According to r²SCAN+rVV10, a lone Ti atom adsorbed on Au(111) with both in-plane lattice constants expanded by 1.5% has a nearest-neighbour distance to Au at the saddle point for the most facile hop of 2.53 Å, a vertical distance above the clean surface's outermost atom at the saddle of the minimum-barrier hop of 1.74 Å, a net Bader charge at the saddle point of the lowest-energy hopping path of 1.26 e and a magnitude of the adatom's Hirshfeld spin moment at the transition state of the lowest-barrier hop of 1.74 μ_B.

At the HSE06 on r²SCAN geometries level, substitutional N on the P site at the B-core 30° Shockley partial in cubic BP (boron phosphide) (F-43m) (Burgers vector 1/6⟨112⟩, line along ⟨110⟩, glide plane (111), core structure: glide set, with its core atoms paired along the line, one defect per 12.8 Å of line) (remark: the same calculation in r2SCAN missed its lab check in Si) shows a binding energy to the dislocation (positive = attractive) at a Fermi level 0.16 eV above the VBM of 0.65 eV and a binding energy to the dislocation (positive = attractive) at a Fermi level 1.69 eV above the VBM of 0.65 eV.